Si-I, diffusion of Si-site Bi via Si vacancies, path: the lowest for long-range travel, charge -1 | r²SCAN (remark: a change of spin could lower the barrier; this method missed its lab check) | migration volume (positive if pressure raises the barrier) -10.3 Å³ | slope of the migration barrier with tensile biaxial strain in the (001) plane (minimum over orientations) 43 meV/% | slope of the migration barrier with tensile biaxial strain in the (001) plane (maximum over orientations) 146 meV/% | slope of the migration barrier with tensile strain under uniaxial stress along [110] (minimum over orientations) -31 meV/% | slope of the migration barrier with tensile strain under uniaxial stress along [110] (maximum over orientations) 89 meV/%
wurtzite AlN in P6$_3$mc, hexagonal, diffusion of N-site C via N vacancies, path: the lowest for long-range travel within one plane, charge +2 | HSE06 (remark: a rival form or path lies close; not checked against measurements) | migration volume (positive if pressure raises the barrier) 1.5 Å³ | slope of the migration barrier with tensile biaxial strain in the (001) plane -32 meV/% | slope of the migration barrier with tensile strain under uniaxial stress along [100] (minimum over orientations) -31 meV/% | slope of the migration barrier with tensile strain under uniaxial stress along [100] (maximum over orientations) 13 meV/%
zinc-blende BN, Ti$_{i}$ migration, path: the lowest for long-range travel, charge +2 | r²SCAN (remark: a rival form or path lies close; not checked against measurements) | migration volume (positive if pressure raises the barrier) 0.3 Å³ | slope of the migration barrier with tensile biaxial strain in the (001) plane (minimum over orientations) -71 meV/% | slope of the migration barrier with tensile biaxial strain in the (001) plane (maximum over orientations) 105 meV/% | slope of the migration barrier with tensile strain under uniaxial stress along [110] (minimum over orientations) -86 meV/% | slope of the migration barrier with tensile strain under uniaxial stress along [110] (maximum over orientations) 164 meV/%
monoclinic HfO$_2$ in P2$_1$/c, monoclinic, Sn$_{i}$ migration, path: the lowest for long-range travel within one plane, charge +4 | HSE06 (remark: a rival form or path lies close; not checked against measurements) | migration volume (positive if pressure raises the barrier) 8.3 Å³ | slope of the migration barrier with tensile biaxial strain in the (001) plane -106 meV/% | slope of the migration barrier with tensile strain under uniaxial stress along [100] -84 meV/%
Ag in Fm-3m, F migration by the interstitial mechanism, path: the lowest for long-range travel | r²SCAN (remark: the same calculation in PBEsol missed its lab check) | migration volume (positive if pressure raises the barrier) 2.1 Å³ | slope of the migration barrier with tensile biaxial strain in the (111) plane (minimum over orientations) -92 meV/% | slope of the migration barrier with tensile biaxial strain in the (111) plane (maximum over orientations) 11 meV/% | slope of the migration barrier with tensile strain under uniaxial stress along [100] -2 meV/%
4H-SiC in P6$_3$mc, hexagonal, Ca$_{i}$ migration, path: the lowest for long-range travel within one plane, charge +2 | HSE06 (remark: a rival form or path lies close; not checked against measurements) | migration volume (positive if pressure raises the barrier) 4.9 Å³ | slope of the migration barrier with tensile biaxial strain in the (001) plane 37 meV/% | slope of the migration barrier with tensile strain under uniaxial stress along [100] (minimum over orientations) 12 meV/% | slope of the migration barrier with tensile strain under uniaxial stress along [100] (maximum over orientations) 16 meV/%
MnP-type NiSi in Pnma, N migration by the interstitial mechanism, path: the lowest for long-range travel along one line | PBEsol (remark: a rival form or path lies close; not checked against measurements) | migration volume (positive if pressure raises the barrier) 2.7 Å³ | slope of the migration barrier with tensile biaxial strain in the (001) plane 6 meV/% | slope of the migration barrier with tensile strain under uniaxial stress along [100] -108 meV/%
wurtzite GaN, B$_{i}$ migration, path: the lowest for long-range travel within one plane, charge +3 | r²SCAN (remark: a rival form or path lies close; not checked against measurements) | migration volume (positive if pressure raises the barrier) 1.2 Å³ | slope of the migration barrier with tensile biaxial strain in the (001) plane -60 meV/% | slope of the migration barrier with tensile strain under uniaxial stress along [100] (minimum over orientations) -61 meV/% | slope of the migration barrier with tensile strain under uniaxial stress along [100] (maximum over orientations) 29 meV/%
diamond (C), S$_{i}$ migration, path: the lowest for long-range travel, charge 0 | r²SCAN (remark: this method missed its lab check) | migration volume (positive if pressure raises the barrier) 1.3 Å³ | slope of the migration barrier with tensile biaxial strain in the (001) plane (minimum over orientations) -103 meV/% | slope of the migration barrier with tensile biaxial strain in the (001) plane (maximum over orientations) -50 meV/% | slope of the migration barrier with tensile strain under uniaxial stress along [110] (minimum over orientations) -248 meV/% | slope of the migration barrier with tensile strain under uniaxial stress along [110] (maximum over orientations) 199 meV/%
ordered Hf$_{0.5}$Zr$_{0.5}$O$_2$ in Pc, monoclinic, S$_{i}$ migration, an ordered alloy, path: the lowest for long-range travel along one line, charge +2 | r²SCAN (remark: a rival form or path lies close; not checked against measurements) | migration volume (positive if pressure raises the barrier) 7.5 Å³ | slope of the migration barrier with tensile biaxial strain in the (001) plane -269 meV/% | slope of the migration barrier with tensile strain under uniaxial stress along [100] -129 meV/%
zinc-blende GaAs in F-43m, Al migration by the interstitial mechanism, path: the lowest for long-range travel, charge +1 | r²SCAN (remark: a rival form or path lies close; this method missed its lab check) | migration volume (positive if pressure raises the barrier) 5.0 Å³ | slope of the migration barrier with tensile biaxial strain in the (001) plane -26 meV/% | slope of the migration barrier with tensile strain under uniaxial stress along [110] (minimum over orientations) -47 meV/% | slope of the migration barrier with tensile strain under uniaxial stress along [110] (maximum over orientations) 22 meV/%
InGaZnO$_4$ in P2/m, monoclinic, Au$_{i}$ migration, with its cations ordered, path: the lowest for long-range travel along one line, charge +1 | HSE06 (remark: depends on the cell's size; a rival form or path lies close; not checked against measurements) | migration volume (positive if pressure raises the barrier) -5.1 Å³ | slope of the migration barrier with tensile biaxial strain in the (001) plane 116 meV/% | slope of the migration barrier with tensile strain under uniaxial stress along [100] 99 meV/%
alpha-Ti, diffusion of Ti-site In via Ti vacancies, path: the lowest for long-range travel within one plane | PBEsol (remark: a rival form or path lies close; this method missed its lab check) | migration volume (positive if pressure raises the barrier) -2.0 Å³ | slope of the migration barrier with tensile biaxial strain in the (001) plane 20 meV/% | slope of the migration barrier with tensile strain under uniaxial stress along [100] (minimum over orientations) -38 meV/% | slope of the migration barrier with tensile strain under uniaxial stress along [100] (maximum over orientations) 68 meV/%
monoclinic Ga$_2$O$_3$, Sb$_{i}$ migration, path: the lowest for long-range travel along one line, charge +3 | PBEsol (remark: a rival form or path lies close; not checked against measurements) | migration volume (positive if pressure raises the barrier) 9.0 Å³ | slope of the migration barrier with tensile biaxial strain in the (001) plane -260 meV/% | slope of the migration barrier with tensile strain under uniaxial stress along [100] -129 meV/%
zircon-type HfSiO$_4$, B$_{i}$ migration, path: the lowest for long-range travel along one line, charge -1 | r²SCAN (remark: a rival form or path lies close; not checked against measurements) | migration volume (positive if pressure raises the barrier) -7.8 Å³ | slope of the migration barrier with tensile biaxial strain in the (001) plane 203 meV/% | slope of the migration barrier with tensile strain under uniaxial stress along [100] (minimum over orientations) -16 meV/% | slope of the migration barrier with tensile strain under uniaxial stress along [100] (maximum over orientations) 209 meV/%